According to DFT-LDA, Cs$_{2}$O$_{8}$RbTa (I$\bar{4}$2m) (+3% biaxial strain in the (001) plane) has a lattice parameter along the a axis of 7.421 Å, a unit-cell edge length c of 7.561 Å, a calculated density of 5.265 g/cm³, an avg. NN distance r$_{NN}$ of 1.860 Å, a shortest bond length from Cs to its first coordination sphere of 2.946 Å and a longest center-to-vertex distance in the Cs coordination polyhedron of 3.383 Å.